DFT results

crystal; symmetry; system; functional; mean separation of the defect's nitrogen atom from 3 neighbouring tungsten atoms [Å]
2H-WS2; P63/mmc, No. 194; N substituting for S complexed with a S vacancy, 2H polytype, at the measured lattice, charge +1, C3v symmetry; RPBE; 1.952